Computed values

(-111) facet of monoclinic HfO2 hydroxylated to 2.3 terminal and 2.3 bridging OH sites per nm², band of the antisymmetric deformation of CH3 bonded to C (4 modes per cell) at the reacting site after the step O-H* + AlEt3 → O-AlEt2* + C2H6, 1.3 nm² cell by DFT-PBEsol (remark: such values missed their lab check in r2SCAN+rVV10; the product may have lower forms) => intensity-weighted mean harmonic frequency 1415 cm⁻¹
α-cristobalite SiO2(101) surface with 4.9 single silanol groups per nm², band of the antisymmetric C-H stretch of CH3 bonded to Si (6 modes per cell) at the reacting site before the step O-SiMe3* + Al2Me6 → O-Al2Me5* + SiMe4 (earlier: SiMe3(NMe2) binds at O-H and loses NMe2 as HNMe2), 1.6 nm² cell by rev-vdW-DF2 (remark: such values missed their lab check in r2SCAN+rVV10) => intensity-weighted mean harmonic frequency 3010 cm⁻¹
alpha-aluminum oxide in R-3c, Cl_O-Ge_Al associate, charge -1, spin 1/2, about C1 symmetry, nucleus: O with 3 Al at 1.78 to 1.88 Å, 2.84 Å from the atom with the most spin by DFT-HSE06 => ¹⁷O A-tensor eigenvalue of smallest magnitude -18.5 MHz, ¹⁷O A-tensor eigenvalue of intermediate magnitude -18.6 MHz, ¹⁷O A-tensor eigenvalue of largest magnitude -30.2 MHz, core spin-polarisation contribution to A_iso(¹⁷O) 2.67 MHz
3C-SiC in F-43m, B on C's site next to N on C's site, 3C polytype, charge +1, spin 1/2, about Cs symmetry by PBEsol on HSE06 geometries => net unpaired spin on all boron atoms combined 0.23 electrons, net unpaired spin on all carbon atoms combined 0.58 electrons, net unpaired spin on all nitrogen atoms combined 0.00 electrons, net unpaired spin on all silicon atoms combined 0.20 electrons
monoclinic gallium(III) oxide, N_O-Sn_Ga associate, charge +1, spin 1/2, on the Ga site with 6 O at a mean 2.00 Å and the O site with 3 Ga at a mean 1.87 Å, about Cs symmetry, nucleus: Ga with 4 O at 1.82 to 1.89 Å, 3.46 Å from the atom with the most spin, mean of 2 alike by PBEsol on HSE06 geometries (remark: the isotropic part lacks core polarization) => gallium-69 contact hyperfine constant -10.9 MHz, ⁶⁹Ga anisotropic hyperfine parameter b (A∥ = a + 2b) 0.42 MHz
adsorbate-free Ir(111), recoil ejection of Ir from the surface, kick along the outward normal to the Ir atom, which has 9 Ir-Ir bonds to the surface and is outermost, 0.76 nm² cell at 0 K, one trajectory after a recoil of 9.783 eV by r2SCAN molecular dynamics => iridium height increase Δh at 190.19 fs 3.53 Å, iridium height increase Δh at 250.19 fs 4.01 Å
gaseous SeO3, name: selenium trioxide by binary-encounter-Bethe (BEB) theory on Hartree-Fock orbitals with an ωB97M-V threshold (remark: not checked against measurements) => Maxwellian-averaged ionization rate coefficient at an electron temperature of 2 eV 2.4e-17 m³/s, Maxwellian-averaged ionization rate coefficient at an electron temperature of 3 eV 3.6e-16 m³/s, Maxwellian-averaged ionization rate coefficient at an electron temperature of 5 eV 3.8e-15 m³/s, Maxwellian-averaged ionization rate coefficient at an electron temperature of 10 eV 2.9e-14 m³/s
the aqueous cleavage of the Zr-N bond of ZrF3-NHZr(OH)3 (a cluster model of the oxidised surface of a nitride of Zr) by OH⁻, 3 further explicit waters, etchant at 1 mol/L, hydrolysis by B3LYP-D4/C-PCM (remark: this method missed its lab check; the metal has fewer neighbors than in many solids, so may react far more easily than its film; the metal may hold too few waters; ωB97M-V's barriers on metals are below measured ones; forms with a further bridge, which can be much lower, were left out) => ΔG(lower → upper point) at T = 25 °C using the barrier-determining pair from ωB97M-V 72.8 kJ/mol